rhombohedral F3GeRb (space group No. 161); DFT (PBEsol); magnetic moment 0.00 μB/atom
orthorhombic B2Ir2Pb (space group No. 70); DFT (PBE); magnetic moment 0.00 μB/atom
SrLu2ZnO5 (space group I4/mcm); DFT (r2SCAN); magnetic moment 0.00 μB/atom
orthorhombic Bi2FNO (space group No. 62); r²SCAN+D4; magnetic moment 0.00 μB/atom
triclinic HgIn2S3Se (space group No. 1); r²SCAN+rVV10; magnetic moment 0.00 μB/atom
cubic Hg3I2Te2 (space group No. 199); r²SCAN+rVV10; magnetic moment 0.00 μB/atom
orthorhombic F6Sr2Zn (space group No. 64); DFT (r2SCAN); magnetic moment 0.00 μB/atom
U9Ge2C8 (space group I4/mmm); DFT (PBE); magnetic moment 0.32 μB/atom
monoclinic Cl7Co2W (space group No. 13); r²SCAN+U+rVV10; magnetic moment 0.60 μB/atom
tetragonal AgBaSn3 (space group No. 107); DFT (r2SCAN); magnetic moment 0.00 μB/atom
tetragonal BaFe2O6Pr (space group No. 139); DFT (r2SCAN) (remark: 4f moments left out); magnetic moment 0.39 μB/atom
orthorhombic B7C2N7 (space group No. 42); DFT (PBE); magnetic moment 0.00 μB/atom